First-principles data

Crystal, Space group, Method, Remark, Result
SbTeSe4, C2/c, PET-MAD-S 1.6 (machine-learned potential), doubtful: it includes the strain energy of another functional's geometry, E − E(P2/m ordering) -0.636 meV atom⁻¹
CS2, "Pbcn, No. 60", HSE06+D3, doubtful, conduction-band effective mass 1.52 m₀